Crystal; Case; Functional; Remark; Result
amorphous Ga2O3; Ga atom (bonded to 5 O at 1.89 to 2.01 Å), non-defective cell, melt-quench realization 1; HSE06 on r2SCAN geometries; "such values missed their lab check; a learned potential made the glass"; nuclear quadrupole coupling constant C_Q of ⁷¹Ga 12.1 MHz
amorphous 1:1:4 indium-gallium-zinc oxide; "Ga atom (neighbours O at 1.79, 1.82 and 1.83 Å; H at 1.84 Å; nearest metal In at 3.15 Å; 1.84 Å from the defect) at an O vacancy holding one H (charge +1; as H on metal; the missing O was bonded to 2 Ga and 1 Zn; nearest metals Zn at 1.9 Å, Ga at 1.9 Å, Ga at 1.9 Å, Ga at 3.2 Å and Ga at 3.4 Å)"; r2SCAN meta-GGA; "such values missed their lab check; a learned potential made the glass"; "nuclear quadrupole coupling constant C_Q of ⁷¹Ga 30.9 MHz; quadrupolar asymmetry 0.63"
a-GaZnO (Ga:Zn = 5:1); "Ga atom (bonded to 4 O; 3.26 Å from the defect) at an O vacancy (charge +2; the missing O was bonded to 1 Ga and 2 Zn; nearest metals Ga at 2.3 Å, Zn at 2.9 Å, Ga at 2.9 Å, Zn at 2.9 Å and Ga at 3.3 Å)"; LAK on r2SCAN geometries; "such values missed their lab check; a learned potential made the glass; the sign means little, as η is near 1"; nuclear quadrupole coupling constant C_Q of ⁷¹Ga -15.6 MHz
a-InGaZnO4 at a low density of 4.75 g/cm³; "Ga atom (neighbours O at 1.79, 1.88 and 1.99 Å; H at 1.56 Å; nearest metal Ga at 3.02 Å; 1.56 Å from the defect) at interstitial H (charge -1; as H on metal; nearest metals Ga at 1.6 Å, Ga at 3.3 Å, Zn at 3.5 Å, Zn at 3.5 Å and Ga at 3.6 Å)"; LAK on r2SCAN geometries; "such values missed their lab check; a learned potential made the glass; usually not the lowest form at this charge; includes a lasting rearrangement of the glass"; "nuclear quadrupole coupling constant C_Q of ⁷¹Ga 33.4 MHz; quadrupolar asymmetry 0.79"
amorphous 3:1:2 indium-gallium-zinc oxide; "Ga atom (bonded to 5 O and 1 H; to 5 O without the defect; 1.76 Å from the defect) at interstitial H (charge -1; as H on metal; nearest metals Zn at 1.7 Å, Ga at 1.8 Å, In at 2.6 Å, Ga at 3.2 Å and Zn at 3.2 Å)"; LAK on r2SCAN geometries; "such values missed their lab check; a learned potential made the glass; usually not the lowest form at this charge"; nuclear quadrupole coupling constant C_Q of ⁷¹Ga -11.2 MHz
amorphous 1:1:2 indium-gallium-zinc oxide; Ga atom (bonded to 4 O at 1.83 to 1.90 Å) (the higher in coupling of 2 such), non-defective cell, melt-quench realization 5; HSE06 on r2SCAN geometries; "such values missed their lab check; a learned potential made the glass; the sign means little, as η is near 1"; nuclear quadrupole coupling constant C_Q of ⁷¹Ga 11.3 MHz
amorphous 1:3:6 indium-gallium-zinc oxide; "Ga atom (bonded to 4 O; 2.68 Å from the defect) at an O vacancy (charge +2; the missing O was bonded to 1 In, 1 Ga and 1 Zn; nearest metals Ga at 2.3 Å, Zn at 2.4 Å, In at 2.5 Å, Ga at 2.7 Å and Zn at 3.2 Å)"; LAK on r2SCAN geometries; "such values missed their lab check; a learned potential made the glass; the sign means little, as η is near 1"; nuclear quadrupole coupling constant C_Q of ⁷¹Ga 13.3 MHz
a-InGaO (In:Ga = 2:1); "Ga atom (bonded to 5 O; to 4 O without the defect; 3.54 Å from the defect) at an O vacancy holding one H (charge -1; as H on metal; the missing O was bonded to 3 In and 1 Ga; nearest metals In at 1.7 Å, Ga at 2.2 Å, In at 2.2 Å, Ga at 2.5 Å and Ga at 3.5 Å)"; LAK on r2SCAN geometries; "such values missed their lab check; a learned potential made the glass; metals trap two of the electrons, and in HSE06 such forms are almost never as stable as charge +1"; nuclear quadrupole coupling constant C_Q of ⁷¹Ga -17.6 MHz
amorphous In-Ga oxide (In:Ga = 1:5); "Ga atom (bonded to 6 O; 3.36 Å from the defect) at an O vacancy holding two H (charge +2; as one H on metal and a hydroxyl; the missing O was bonded to 1 In and 3 Ga; nearest metals Ga at 1.9 Å, Ga at 2.2 Å, Ga at 2.3 Å, In at 2.5 Å and Ga at 3.6 Å)"; r2SCAN meta-GGA; "such values missed their lab check; a learned potential made the glass"; "nuclear quadrupole coupling constant C_Q of ⁷¹Ga 14.5 MHz; quadrupolar asymmetry 0.67"
amorphous In-Ga-Zn oxide (In:Ga:Zn = 2:1:1); "Ga atom (bonded to 4 O; 3.77 Å from the defect) at an O vacancy holding one H (charge -1; as H on metal; the missing O was bonded to 2 In and 1 Ga; nearest metals In at 1.9 Å, Ga at 2.1 Å, In at 2.3 Å, Zn at 2.7 Å and Zn at 3.2 Å)"; LAK on r2SCAN geometries; "such values missed their lab check; a learned potential made the glass; it may ionize in a larger cell; metals trap two of the electrons, and in HSE06 such forms are almost never as stable as charge +1"; nuclear quadrupole coupling constant C_Q of ⁷¹Ga -5.2 MHz
amorphous 3:2:1 indium-gallium-zinc oxide; "Ga atom (bonded to 4 O; 3.66 Å from the defect) at an O vacancy (charge +2; the missing O was bonded to 2 In and 1 Ga; nearest metals In at 2.2 Å, Ga at 2.3 Å, In at 2.6 Å, In at 3.0 Å and Ga at 3.4 Å)"; LAK on r2SCAN geometries; "such values missed their lab check; a learned potential made the glass"; nuclear quadrupole coupling constant C_Q of ⁷¹Ga 12.3 MHz
amorphous 4:1:1 indium-gallium-zinc oxide; "Ga atom (bonded to 4 O; 3.50 Å from the defect) at interstitial H (charge -1; as H on metal; nearest metals In at 1.9 Å, In at 2.1 Å, In at 2.9 Å, In at 3.0 Å and Zn at 3.4 Å)"; LAK on r2SCAN geometries; "such values missed their lab check; a learned potential made the glass; usually not the lowest form at this charge"; nuclear quadrupole coupling constant C_Q of ⁷¹Ga 12.4 MHz